* diamond-cubic Ge (Fd-3m), Bi on Ge's site next to P on Ge's site, at the measured lattice, charge +1, spin 1/2, about Cs symmetry, nucleus: Bi with 3 Ge at 2.70 Å and 1 P at 2.76 Å, part of the defect, 2.76 Å from the atom with the most spin: HSE (remark: this charge is never the stable one; the isotropic part lacks core polarization) smallest-magnitude principal value of the ²⁰⁹Bi hyperfine tensor 7309 MHz, intermediate-magnitude principal value of the ²⁰⁹Bi hyperfine tensor 7327 MHz, largest-magnitude principal value of the ²⁰⁹Bi hyperfine tensor 7616 MHz